Formula & Space group & Case & Theory & Remark & Conduction-band effective mass [m_e] \\
\hline
Sr2AuAsO6 & C2/m & -1.5% biaxial strain in the (010) plane & r2SCAN & doubtful & 3.28 \\
cubic Rb$_3$CoH$_6$ & Fm$\bar{3}$m, no. 225 & -1.2% equibiaxial strain in (111) & PBEsol & - & 0.69 \\